{"formula": "4H-SiC", "sg": "P63mc", "case": "interstitial Pt, 4H polytype, neutral", "xc": "r2SCAN", "minimum principal value of the onsite force-constant tensor Φii of the platinum atom [eV/Å²]": 13.4, "Pt self-force constant in the principal direction of intermediate stiffness [eV/Å²]": 31.8, "Pt self-force constant along the stiffest principal axis [eV/Å²]": 50.4}